Relaxed structures from a DFT study of interstitial H at the Si core of the 30° Shockley partial in SiC (F-43m)

They can include metastable forms and reference structures, such as a clean host or a free molecule. Learned potentials proposed many of the starting structures, and made any amorphous part.

The defect in the dipole's cell (C288HSi288, charge -3), relaxed in r2SCAN:
577
Lattice="16.4965 -15.1155 0.7512 15.6266 15.1155 -0.6638 0 0 12.3218" pbc="T T T"
C 9.609 7.221 -0.265
Si 20.338 5.344 -0.172
C 20.32 7.225 -0.175
Si 11.401 7.855 -0.189
Si 22.09 7.858 -0.23
C 11.421 9.75 -0.168
Si 13.27 2.824 -0.093
C 13.22 4.711 -0.146
C 18.57 4.714 -0.13
Si 15 5.337 -0.126
C 14.984 7.225 -0.136
Si 16.763 7.849 -0.132
C 16.769 9.737 -0.106
Si 13.214 10.372 -0.109
Si 18.545 10.361 -0.124
C 18.567 12.247 -0.07
Si 11.668 0.299 0.043
C 13.265 12.264 -0.041
Si 15.062 12.897 -0.02
C 9.973 -0.365 0.117
C 13.501 -2.837 0.17
Si 9.991 -2.251 0.232
Si 20.626 -2.192 0.183
C 22.519 -5.337 0.322
Si 8.253 -4.814 0.369
Si 24.316 -4.688 0.397
C 8.273 -2.994 0.364
C 24.32 -2.768 0.354
C 6.462 -5.392 0.454
Si 4.705 -2.235 0.549
Si 26.147 -2.176 0.645
C 4.735 -0.339 0.659
Si 3.05 0.319 0.744
C 31.684 -0.321 0.842
C 26.304 -0.283 0.945
Si 29.928 0.318 0.89
C 3.239 2.21 0.915
Si 5.062 2.822 0.978
Si 26.523 2.896 1.13
C 5.1 4.713 1.061
C 26.544 4.769 1.166
Si 6.908 5.32 1.191
Si 8.709 7.872 1.247
C 7.368 -0.501 1.264
C 8.785 2.145 1.32
C 24.752 2.349 1.253
C 10.525 4.7 1.329
Si 22.993 5.386 1.282
C 22.982 7.256 1.294
Si 10.569 2.808 1.387
Si 21.271 2.84 1.393
C 15.901 4.711 1.422
C 21.234 4.728 1.359
Si 12.313 5.333 1.379
Si 17.674 5.337 1.411
C 12.302 7.227 1.364
C 17.655 7.224 1.403
Si 19.43 7.849 1.376
Si 14.089 7.852 1.403
C 14.103 9.744 1.43
C 19.428 9.731 1.398
Si 15.888 10.369 1.445
C 23.087 -0.31 1.486
Si 19.6 0.316 1.546
C 14.178 2.195 1.47
C 19.514 2.204 1.459
Si 15.949 2.822 1.469
C 15.932 12.26 1.507
Si 17.718 12.894 1.497
C 12.524 -0.326 1.621
C 17.843 -0.319 1.581
Si 9.005 0.268 1.574
Si 14.28 0.307 1.583
Si 24.726 0.527 1.589
C 14.405 -12.901 1.689
Si 16.186 -12.27 1.671
C 16.233 -10.381 1.732
Si 18.02 -9.753 1.745
Si 16.222 -4.719 1.744
C 16.172 -2.835 1.692
Si 12.613 -2.21 1.71
Si 17.941 -2.205 1.688
Si 12.69 -9.734 1.779
C 12.691 -7.855 1.799
C 18.033 -7.865 1.769
Si 14.467 -7.229 1.769
Si 19.822 -7.237 1.805
C 14.447 -5.348 1.757
C 19.812 -5.348 1.786
Si 10.891 -4.733 1.82
Si 21.599 -4.711 1.834
C 10.855 -2.853 1.784
C 21.556 -2.824 1.769
Si 7.361 -2.303 1.844
Si 23.335 -2.161 1.799
C 23.416 -7.886 1.922
Si 9.136 -7.245 1.896
C 9.124 -5.377 1.911
C 25.22 -5.332 1.974
Si 5.576 -4.764 2.009
C 5.588 -2.892 2.039
Si 27.023 -4.723 2.114
Si 5.799 0.274 2.117
C 27.064 -2.829 2.187
Si 28.879 -2.215 2.26
C 2.192 -0.326 2.277
Si 0.445 0.316 2.324
C 29.033 -0.318 2.409
Si 27.296 0.326 2.492
C 5.989 2.153 2.51
C 27.382 2.23 2.637
Si 25.659 5.39 2.729
Si 7.819 2.747 2.783
Si 23.89 2.946 2.822
C 7.814 4.664 2.766
C 23.875 4.801 2.812
Si 9.607 5.322 2.842
C 9.608 7.229 2.812
C 22.162 2.227 2.934
C 13.218 4.708 2.935
C 18.572 4.716 2.949
Si 20.34 5.348 2.907
C 14.985 7.225 2.945
C 20.321 7.231 2.904
Si 11.401 7.859 2.892
Si 16.765 7.851 2.949
Si 22.093 7.867 2.851
C 11.418 9.755 2.915
Si 22.223 0.33 3.038
C 11.482 2.183 2.967
C 16.853 2.198 3.019
Si 13.264 2.819 2.99
Si 18.615 2.829 2.994
Si 14.999 5.335 2.955
C 16.775 9.741 2.975
Si 13.211 10.374 2.974
Si 18.555 10.366 2.957
C 13.259 12.267 3.045
C 18.598 12.258 3.009
C 15.189 -0.321 3.127
C 20.484 -0.31 3.114
Si 11.586 0.302 3.136
Si 16.942 0.31 3.107
Si 15.054 12.898 3.063
C 17.063 -12.904 3.2
Si 13.53 -12.262 3.248
Si 18.858 -12.273 3.214
C 13.511 -2.841 3.25
Si 15.272 -2.205 3.22
C 9.791 -0.344 3.217
C 13.568 -10.373 3.303
C 18.907 -10.384 3.286
Si 20.705 -9.76 3.342
Si 15.347 -9.746 3.283
C 15.356 -7.861 3.306
Si 17.137 -7.231 3.306
C 11.786 -5.357 3.345
C 17.122 -5.348 3.292
Si 13.554 -4.72 3.299
Si 18.904 -4.718 3.31
C 18.854 -2.833 3.252
Si 9.946 -2.218 3.318
Si 20.629 -2.195 3.27
C 10.031 -7.862 3.41
C 20.723 -7.866 3.359
Si 11.802 -7.231 3.352
Si 22.518 -7.235 3.435
C 22.523 -5.328 3.403
C 24.332 -2.745 3.422
C 6.454 -5.374 3.535
Si 8.218 -4.733 3.455
Si 24.319 -4.673 3.477
C 8.178 -2.817 3.457
Si 4.767 -2.243 3.625
Si 26.182 -2.181 3.739
C 4.946 -0.35 3.716
Si 3.148 0.304 3.808
C 31.663 -0.321 3.924
C 26.43 -0.308 4.033
Si 29.916 0.321 3.979
Si 24.776 0.527 3.956
C 3.262 2.198 3.99
Si 5.076 2.811 4.052
C 5.106 4.708 4.134
Si 26.539 2.911 4.212
C 26.55 4.779 4.245
C 24.785 2.344 4.336
Si 6.91 5.321 4.268
Si 8.708 7.878 4.326
C 8.751 2.127 4.419
C 10.517 4.692 4.41
C 21.23 4.734 4.438
Si 22.992 5.388 4.372
C 12.3 7.224 4.444
C 22.981 7.258 4.374
C 14.18 2.195 4.548
C 19.509 2.206 4.538
Si 10.554 2.794 4.473
Si 15.951 2.822 4.548
Si 21.264 2.849 4.477
C 15.901 4.711 4.502
Si 12.309 5.329 4.46
Si 17.675 5.336 4.491
C 17.655 7.223 4.484
Si 19.429 7.847 4.457
Si 14.087 7.85 4.483
C 14.102 9.743 4.51
C 19.426 9.728 4.483
Si 15.888 10.369 4.525
C 23.194 -0.268 4.593
Si 14.284 0.306 4.645
Si 19.583 0.317 4.635
C 15.933 12.261 4.583
Si 17.72 12.895 4.569
C 12.531 -0.329 4.669
C 17.832 -0.318 4.664
C 14.401 -12.897 4.768
Si 16.183 -12.267 4.751
C 16.232 -10.378 4.813
Si 18.019 -9.748 4.826
C 18.034 -7.861 4.85
C 14.448 -5.346 4.84
Si 16.223 -4.718 4.826
C 10.857 -2.858 4.84
C 16.173 -2.835 4.775
C 21.574 -2.807 4.847
Si 12.613 -2.213 4.778
Si 17.943 -2.204 4.772
Si 8.934 0.26 4.825
Si 12.695 -9.729 4.861
C 12.693 -7.851 4.882
Si 14.469 -7.227 4.851
Si 19.824 -7.232 4.886
C 19.817 -5.342 4.866
Si 10.892 -4.736 4.887
Si 21.607 -4.7 4.917
Si 23.363 -2.139 4.891
C 23.417 -7.885 5.001
Si 9.136 -7.248 4.959
C 9.125 -5.381 4.957
C 25.218 -5.327 5.054
Si 5.572 -4.77 5.102
Si 7.338 -2.296 5.106
Si 27.019 -4.713 5.202
C 5.575 -2.902 5.152
C 27.057 -2.823 5.291
C 2.202 -0.324 5.322
Si 28.866 -2.205 5.35
Si 0.45 0.316 5.382
Si 5.721 0.292 5.37
C 29.026 -0.308 5.504
Si 27.281 0.366 5.573
C 5.956 2.176 5.608
C 7.339 -0.49 5.684
C 27.392 2.255 5.712
C 7.807 4.672 5.847
Si 25.654 5.388 5.81
Si 7.799 2.762 5.874
Si 23.9 2.894 5.898
C 23.88 4.775 5.887
Si 9.605 5.324 5.922
C 9.607 7.228 5.89
Si 22.091 7.859 5.932
C 11.498 2.184 6.045
C 22.154 2.237 6.004
C 13.221 4.711 6.015
C 18.57 4.714 6.031
Si 15 5.337 6.035
Si 20.338 5.345 5.99
C 14.984 7.225 6.025
C 20.32 7.226 5.986
Si 16.763 7.849 6.03
Si 11.4 7.857 5.972
C 11.418 9.751 5.994
Si 18.545 10.361 6.038
Si 22.24 0.355 6.096
C 16.851 2.197 6.101
Si 13.27 2.825 6.068
Si 18.615 2.828 6.075
C 16.769 9.737 6.056
Si 13.211 10.375 6.053
C 18.567 12.247 6.091
C 13.263 12.267 6.124
Si 15.06 12.899 6.143
C 15.173 -0.321 6.21
C 20.49 -0.303 6.171
Si 11.668 0.3 6.204
Si 16.934 0.309 6.19
C 17.065 -12.904 6.275
Si 13.533 -12.255 6.33
Si 18.861 -12.274 6.289
C 13.501 -2.837 6.331
C 18.862 -2.83 6.331
Si 15.267 -2.204 6.301
C 9.973 -0.365 6.278
C 13.573 -10.368 6.384
C 18.909 -10.385 6.361
Si 20.706 -9.764 6.419
Si 15.349 -9.743 6.364
C 15.358 -7.859 6.386
C 20.723 -7.869 6.439
Si 11.798 -7.228 6.433
Si 17.139 -7.23 6.387
C 11.777 -5.351 6.427
C 17.125 -5.347 6.373
Si 13.549 -4.718 6.379
Si 18.907 -4.714 6.39
Si 9.991 -2.251 6.393
Si 20.646 -2.188 6.356
C 10.022 -7.852 6.491
Si 22.518 -7.235 6.515
C 22.521 -5.331 6.484
Si 8.253 -4.814 6.53
C 8.273 -2.993 6.525
C 24.321 -2.756 6.493
C 6.462 -5.391 6.616
Si 24.313 -4.668 6.56
Si 4.705 -2.235 6.71
Si 26.125 -2.119 6.845
C 4.734 -0.339 6.821
Si 3.048 0.318 6.906
C 31.685 -0.32 7.003
C 26.365 -0.233 7.053
Si 29.928 0.32 7.053
C 3.237 2.209 7.077
Si 5.061 2.821 7.139
C 5.099 4.711 7.222
Si 26.515 2.886 7.287
C 26.545 4.765 7.326
C 7.367 -0.501 7.425
C 24.756 2.316 7.409
Si 6.907 5.319 7.351
Si 22.995 5.383 7.444
Si 8.706 7.872 7.405
C 8.785 2.145 7.48
Si 10.568 2.808 7.546
C 10.524 4.701 7.488
C 21.234 4.731 7.521
Si 12.312 5.334 7.539
C 12.301 7.227 7.524
C 22.983 7.255 7.455
Si 19.43 7.848 7.537
C 23.041 -0.28 7.624
C 14.178 2.195 7.631
C 19.514 2.206 7.62
Si 15.949 2.822 7.63
Si 21.271 2.844 7.556
C 15.901 4.711 7.583
Si 17.675 5.337 7.572
C 17.655 7.224 7.564
Si 14.087 7.852 7.563
C 14.102 9.744 7.591
C 19.429 9.731 7.559
Si 15.886 10.369 7.606
C 17.843 -0.318 7.742
Si 9.005 0.269 7.734
Si 14.281 0.307 7.744
Si 19.6 0.316 7.707
C 15.931 12.26 7.669
Si 17.717 12.894 7.658
C 14.404 -12.898 7.849
Si 16.185 -12.27 7.832
Si 17.946 -2.205 7.848
C 12.525 -0.326 7.782
Si 24.739 0.443 7.767
C 16.233 -10.381 7.893
Si 18.02 -9.753 7.906
Si 12.69 -9.736 7.939
C 18.033 -7.865 7.93
Si 14.467 -7.229 7.93
C 14.447 -5.348 7.918
C 19.815 -5.347 7.947
Si 16.223 -4.719 7.904
C 10.856 -2.853 7.945
C 16.174 -2.835 7.852
C 21.583 -2.814 7.933
Si 12.614 -2.211 7.871
C 12.691 -7.855 7.96
Si 19.822 -7.236 7.966
Si 10.891 -4.734 7.981
Si 21.605 -4.699 7.997
Si 7.361 -2.303 8.005
Si 23.425 -2.117 7.997
C 23.414 -7.89 8.082
Si 9.136 -7.247 8.058
C 9.124 -5.378 8.073
C 25.213 -5.337 8.138
Si 5.576 -4.764 8.17
C 5.588 -2.892 8.2
Si 27.013 -4.718 8.274
C 27.059 -2.831 8.348
Si 5.798 0.274 8.278
Si 28.867 -2.213 8.424
H 24.999 -1.265 8.397
C 2.189 -0.327 8.439
Si 0.441 0.315 8.487
C 29.031 -0.318 8.573
Si 27.292 0.335 8.647
C 5.988 2.151 8.671
C 27.383 2.234 8.801
Si 7.818 2.746 8.944
C 7.813 4.662 8.927
Si 25.66 5.383 8.888
Si 23.897 2.928 8.97
C 23.878 4.792 8.97
Si 9.607 5.32 9.002
C 9.607 7.224 8.972
Si 22.093 7.866 9.012
C 11.481 2.183 9.128
C 22.162 2.23 9.097
C 13.217 4.708 9.096
C 18.572 4.716 9.111
Si 14.999 5.335 9.116
Si 20.34 5.347 9.069
C 14.984 7.225 9.106
C 20.322 7.23 9.066
Si 11.399 7.858 9.052
Si 16.765 7.85 9.11
C 16.774 9.741 9.135
C 11.415 9.753 9.073
Si 13.208 10.374 9.133
Si 18.555 10.366 9.118
Si 22.223 0.334 9.183
C 16.854 2.198 9.181
Si 13.264 2.819 9.15
Si 18.617 2.828 9.155
C 13.256 12.266 9.205
C 18.598 12.258 9.169
Si 15.05 12.897 9.224
C 15.19 -0.322 9.289
C 20.484 -0.31 9.277
Si 11.586 0.302 9.296
Si 16.943 0.31 9.268
C 17.06 -12.905 9.362
Si 13.528 -12.262 9.41
Si 18.855 -12.275 9.376
C 18.904 -10.388 9.447
Si 15.346 -9.746 9.443
C 13.512 -2.842 9.41
C 18.856 -2.833 9.412
Si 15.273 -2.206 9.38
Si 20.638 -2.197 9.42
C 9.791 -0.344 9.378
C 13.568 -10.373 9.464
Si 20.7 -9.766 9.503
C 15.356 -7.861 9.466
C 20.716 -7.876 9.52
Si 11.802 -7.233 9.512
Si 17.137 -7.232 9.466
C 11.786 -5.358 9.506
C 17.121 -5.348 9.453
Si 13.554 -4.721 9.459
Si 18.904 -4.718 9.468
Si 9.947 -2.218 9.479
C 10.031 -7.866 9.571
Si 22.509 -7.249 9.595
C 22.506 -5.357 9.565
Si 8.218 -4.734 9.616
C 8.178 -2.817 9.618
C 6.454 -5.374 9.696
Si 24.3 -4.724 9.663
C 24.29 -2.865 9.651
Si 4.766 -2.244 9.786
Si 26.118 -2.176 9.858
C 4.946 -0.351 9.877
Si 3.147 0.303 9.969
C 31.655 -0.322 10.09
Si 29.903 0.318 10.144
Si 24.77 0.522 10.104
C 26.422 -0.31 10.204
C 3.261 2.196 10.151
Si 5.075 2.809 10.213
C 5.104 4.705 10.295
Si 26.536 2.9 10.377
C 26.551 4.772 10.409
Si 6.908 5.316 10.429
C 24.782 2.34 10.501
Si 22.993 5.385 10.527
C 22.982 7.255 10.534
Si 8.711 7.86 10.492
C 8.75 2.126 10.58
Si 10.554 2.793 10.634
Si 21.267 2.843 10.637
C 10.516 4.691 10.572
C 21.232 4.73 10.602
Si 12.309 5.328 10.62
C 12.299 7.223 10.604
C 17.655 7.223 10.645
Si 14.087 7.85 10.643
Si 19.429 7.847 10.618
C 19.426 9.728 10.643
C 23.199 -0.294 10.744
C 14.18 2.195 10.709
C 19.511 2.205 10.701
Si 15.951 2.822 10.709
C 15.901 4.711 10.663
Si 17.674 5.336 10.652
C 14.103 9.742 10.669
Si 15.888 10.368 10.685
C 15.933 12.26 10.743
Si 17.72 12.894 10.729
C 12.531 -0.329 10.83
C 17.835 -0.319 10.828
Si 14.284 0.306 10.806
Si 19.589 0.315 10.796
C 14.396 -12.9 10.932
Si 16.179 -12.269 10.914
C 16.172 -2.836 10.935
Si 12.613 -2.214 10.938
Si 17.942 -2.205 10.929
C 16.229 -10.381 10.974
Si 18.016 -9.751 10.987
Si 12.693 -9.732 11.021
C 12.692 -7.853 11.043
C 18.031 -7.864 11.011
Si 14.468 -7.229 11.012
Si 19.82 -7.237 11.046
C 14.447 -5.347 11.001
C 19.811 -5.347 11.028
Si 10.892 -4.737 11.047
Si 16.222 -4.719 10.986
C 10.857 -2.858 11
C 21.559 -2.818 11.015
Si 8.934 0.26 10.986
Si 9.136 -7.249 11.118
C 9.125 -5.382 11.118
Si 21.6 -4.711 11.074
Si 23.351 -2.174 11.055
C 23.415 -7.894 11.162
C 25.223 -5.359 11.226
Si 5.572 -4.77 11.262
C 5.576 -2.902 11.313
Si 7.338 -2.296 11.266
Si 27.015 -4.722 11.357
C 27.049 -2.828 11.43
Si 28.86 -2.211 11.507
C 2.201 -0.324 11.483
Si 0.449 0.315 11.542
Si 5.722 0.291 11.531
C 29.006 -0.313 11.676
C 7.339 -0.49 11.844
Si 27.246 0.338 11.754
C 5.956 2.176 11.77
C 27.38 2.234 11.889
Si 7.8 2.76 12.036
Si 23.896 2.902 12.048
C 7.808 4.67 12.01
C 23.879 4.778 12.048
Si 25.654 5.389 11.969
Si 9.606 5.32 12.086
C 11.498 2.184 12.206
C 22.161 2.221 12.169
Si 18.615 2.827 12.236
C 20.501 -0.307 12.339
Si 22.259 0.332 12.252
C 16.851 2.197 12.262
C 17.064 -12.905 12.436
Si 18.861 -12.275 12.45
C 15.173 -0.321 12.371
Si 16.934 0.309 12.351
Si 13.527 -12.264 12.495
C 13.568 -10.375 12.546
C 18.907 -10.386 12.522
Si 15.346 -9.747 12.525
C 15.356 -7.862 12.547
Si 17.136 -7.232 12.548
C 17.121 -5.349 12.534
Si 13.548 -4.718 12.54
Si 18.902 -4.718 12.549
C 18.852 -2.833 12.493
Si 15.266 -2.205 12.461
Si 20.705 -9.766 12.579
C 20.722 -7.872 12.599
Si 11.798 -7.228 12.594
C 11.777 -5.351 12.587
C 10.022 -7.852 12.652
Si 22.517 -7.242 12.674
